r2SCAN + spin-orbit coupling predicts that ReB2-type MnB₂ has an orbital contribution to the Mn magnetic moment with spins oriented along the c axis of 0.006 μB and a Mn orbital moment for magnetization along [120] of 0.002 μB.